DFT results

## transition state of the gas-phase abstraction reaction between Sn(CH₃)₄ and NH₂ to give Sn(CH₂)(CH₃)₃ and NH₃, doublet path
ωB97X-D3(BJ) results
imaginary-mode wavenumber (magnitude): 1816 cm-1
sum of Hirshfeld charges on the atoms of the first reactant: 0.06 e
net spin population (α − β) on the first reactant moiety: 0.48

## transition state for conversion of PtF₆ and HCOOH into Pt(HCOO)F₅ and HF by homogeneous vapor-phase protonolysis, triplet path
ωB97X-D3(BJ) results
imaginary-mode wavenumber (magnitude): 159 cm-1
sum of Hirshfeld charges on the atoms of the first reactant: -0.32 e
net spin population (α − β) on the first reactant moiety: 1.00